Formula	System	Functional	Remark	Result
α-cristobalite SiO2(101) with 4.9 NH2 per 100 Å²	etch step (*O)3Si(NH2) + HF(g) → (*O)2SiF(NH2) + *OH (HF breaking the Si-O back bond, with a neighbouring group of the surface as the proton's relay), supercell cross-section 1.63 nm²	r²SCAN+rVV10	the surface is metastable, as it has a lower form	pre-reaction highest occupied energy level of the slab with respect to vacuum -5.93 eV; pre-reaction lowest unoccupied energy level of the slab with respect to vacuum -0.50 eV; change in surface-normal dipole per cell with products adsorbed vs. the pre-reaction surface (outward positive) -0.20 e Å
Cl-terminated Si(100)-(2×1) (one Cl per dimer atom)	etch step (*Ge)(*Si)SiCl2 + Cl(g) → (*Ge)SiCl3 + *Si• (Cl• breaking the Si-Si back bond; once the site has reacted with 1 Cl2; Ge in place of one of the site's Si neighbours), supercell cross-section 1.18 nm²	r²SCAN+rVV10	includes the strain of a crowded layer; its k-points omit Γ, so the gap may be too wide	pre-reaction highest occupied energy level of the slab with respect to vacuum -6.11 eV; pre-reaction lowest unoccupied energy level of the slab with respect to vacuum -4.62 eV
Al0.5Ga0.5N(0001) otherwise covered with H	reaction CH3* + H* → CH4(g) (recombinative desorption) at two neighbouring top atoms (Ga-CH3 and Ga-H), H on three of every four top atoms, 1.02 nm² cell	r²SCAN+rVV10	its k-points omit Γ, so the gap may be too wide; one random arrangement of the alloy	vacuum-aligned highest occupied eigenvalue of the initial slab -7.53 eV; lowest unoccupied energy level of the starting slab with respect to vacuum -3.95 eV; highest occupied level of the slab relative to the vacuum level after the reaction and removal of any gaseous product -5.71 eV
β-phase Si3N4(0001) at coverages of 6.0 NH2 nm⁻² and 6.0 NH nm⁻²	reaction N-H* + TiF4 → N-TiF3* + HF (first ligand exchange), slab area 1.50 nm² per cell	r²SCAN+rVV10	-	vacuum-aligned highest occupied eigenvalue of the initial slab -4.24 eV; lowest unoccupied energy level of the starting slab with respect to vacuum -0.54 eV; surface-normal dipole of the simulation cell at the TS minus that of the surface before reaction (positive outwards) -0.62 e Å